Formula, Theory, Remark, Result
amorphous Hf21Sc9.7Si6.9Al2.8O29.8N29.8, r2SCAN+rVV10, a learned potential made the glass, harmonic heat capacity (100 K) 0.131 J/(g K); harmonic heat capacity (150 K) 0.199 J/(g K); harmonic heat capacity (200 K) 0.256 J/(g K); harmonic heat capacity (250 K) 0.300 J/(g K); harmonic heat capacity (300 K) 0.333 J/(g K); harmonic heat capacity (400 K) 0.378 J/(g K)
"amorphous Fe-B-Ni-Mo-Si (16 at.% B, 12 at.% Ni, 2 at.% Mo and 2 at.% Si, balance Fe)", r²SCAN, a learned potential made the glass, density 7.54 g/cm³
amorphous silicon boron oxide (Si0.69B0.31O1.845), r2SCAN+rVV10, a learned potential made the glass, density 2.145 g/cm³; Young's modulus 54.204 GPa; mean coordination of the cations 3.688; mean bond length 1.556 Å; formation energy -2.858 eV/atom
"amorphous Se-Sb-As (24 at.% Sb and 18 at.% As, balance Se)", r2SCAN+rVV10, a learned potential made the glass, density 4.87 g/cm³
"amorphous Se-Te-Ge (23 at.% Te and 22 at.% Ge, balance Se)", r2SCAN+rVV10, a learned potential made the glass, harmonic heat capacity (500 K) 0.276 J/(g K); harmonic heat capacity (600 K) 0.277 J/(g K)
amorphous tin indium zinc gallium oxide (Sn0.57In0.22Zn0.11Ga0.1O1.73), r2SCAN+rVV10, a learned potential made the glass, mean Born charge (Ga) 3.06 e; mean Born charge (In) 3.37 e; mean Born charge (O) -2.09 e; mean Born charge (Sn) 4.08 e; mean Born charge (Zn) 2.24 e
amorphous Hf83Pb12Si5 oxide, r2SCAN+rVV10, a learned potential made the glass, mean Born charge (Hf) 4.94 e; mean Born charge (O) -2.48 e; mean Born charge (Pb) 3.16 e; mean Born charge (Si) 3.63 e
amorphous lanthanum aluminum hafnium oxide (La0.45Al0.39Hf0.16O1.58), r2SCAN+rVV10, a learned potential made the glass; this method failed its lab check; its conductivities tend to be low, Allen-Feldman thermal conductivity (100 K) 0.392 W/(m K); Allen-Feldman thermal conductivity (150 K) 0.538 W/(m K); Allen-Feldman thermal conductivity (200 K) 0.644 W/(m K); Allen-Feldman thermal conductivity (250 K) 0.718 W/(m K); Allen-Feldman thermal conductivity (400 K) 0.835 W/(m K); Allen-Feldman thermal conductivity (500 K) 0.871 W/(m K)